First-principles data

Within r²SCAN, interstitially incorporated P in amorphous TiB2 (seeded in the largest open-volume sites and relaxed, site-averaged) (remark: a learned potential made the glass) is found to have an atoms-in-molecules (AIM) charge on P in its relaxed site of -1.05 e, a Bader atomic volume of P in the relaxed resting position of 17.0 Å^3, a P magnetic moment at the energy minimum of 0 μB and a nearest-neighbor distance of P in the relaxed structure of 1.94 Å.
Si on In's site next to a vacancy of In in zinc-blende InP (F-43m) (charge -2) was studied in r²SCAN, where its Q_P (Bader, single atom at r = 4.2 Å from the defect centre) equals -1.03 e, its In Bader charge averaged over 4 atoms located 5.4 Å from the center of the defect equals 0.79 e and its Q_In (Bader, single atom at r = 6.1 Å from the defect centre) equals 0.79 e.
Within r²SCAN, P trapped at a vacancy of Si in Mo3Si (Pm-3n) (P next to 12 Mo) is found to have a QTAIM atomic charge q(P) of -1.11 e and a QTAIM atomic basin volume of P of 15.8 Å^3.